| compound | symmetry | case | method | magnetic-ion character at the poorer band edge in DMFT, set to 0 if gapless or if a wide band determines the gap [%] |
|---|---|---|---|---|
| NbMnCo2 | Fm-3m | double counting: fixed, kelvin: 1200 | PBEsol+DMFT at 1200 K with a fixed double counting | 0.0 |
| Fe3GeTe | P-6m2 | double counting: fixed, kelvin: 600 | PBEsol+DMFT at 600 K with a fixed double counting | 0.0 |